First-principles data

With r²SCAN+rVV10 with HSE06 band edges, we obtain for carbon at the antimony position in Al2InSb3 in Cc, #9 (site 4a at 0.13 0.26 0.87, in the growth that favours it most) a formation energy with Fermi level in mid gap of 1.74 eV.

Calculations on a platinum vacancy defect in MgO6PdPt2 in Cmmm, #65 (in equilibrium with the phases into which the crystal would decompose) with r²SCAN with HSE06 band edges yield a formation energy with Fermi level in mid gap of 4.88 eV.

With r²SCAN with HSE06 band edges, we obtain for the hydrogen interstitial in yavapaiite-type BaHfO8P2 (in the growth that favours it most) (remark: further charges may be stable) a formation energy with Fermi level in mid gap of 1.25 eV.

Calculations on fluorine at the tellurium position in Al2CaTe4 in P4/nbm, #125 (in the growth that favours it most) with r²SCAN+rVV10 with HSE06 band edges yield a formation energy with Fermi level in mid gap of 1.52 eV.

With r²SCAN with HSE06 band edges, we obtain for carbon at the nitrogen position in Ba3Ca2N6Si2 in C2/c, #15 (site 8f at 0.21 0.09 0.45, in the growth that favours it most) a formation energy with Fermi level in mid gap of 1.87 eV.

With r²SCAN with HSE06 band edges, we obtain for carbon at the arsenic position in As4Ca3Ge2 in P2_1/c, #14 (site 4e at 0.03 0.69 0.22, in the growth that favours it most) a formation energy with Fermi level in mid gap of 2.35 eV.

With r²SCAN with HSE06 band edges, we obtain for aluminum at the beryllium position in ordered BeSiAs1.5P0.5 in C2, #5 (in the growth that favours it most) a formation energy with Fermi level in mid gap of 0.47 eV.

With r²SCAN with HSE06 band edges, we obtain for Ca on Sr's site in SrCaF4 in R-3m (in the growth that favours it most) a formation energy with Fermi level in mid gap of -0.02 eV.

With r²SCAN with HSE06 band edges, we obtain for molybdenum on the bismuth site in Bi10Mo3O24 in C2, #5 (site 4c at 0.24 0.48 0.81, in the growth that favours it most) (remark: From another starting structure this defect rearranged the whole cell, so a lower form exists, its energies are upper limits, and its levels may be wrong) a formation energy with Fermi level in mid gap of 0.01 eV.

Calculations on chromium at the tantalum position in orthorhombic tritantalum pentanitride (site 8f at 0 0.13 0.56, in equilibrium with the phases into which the crystal would decompose) with r²SCAN with HSE06 band edges yield a formation energy with Fermi level in mid gap of 2.54 eV.

Calculations on Te vacancy in KAgHfTe2Se in P21/m (site 2e at 0.78 0.25 0.06, in the growth that favours it most) with r²SCAN+rVV10 with HSE06 band edges (remark: further charges may be stable) yield a formation energy with Fermi level in mid gap of 1.30 eV.

Calculations on an oxygen interstitial in Ba2O6SrTe in R-3, #148 (in the growth that favours it most) with r²SCAN with HSE06 band edges yield a formation energy with Fermi level in mid gap of 2.42 eV.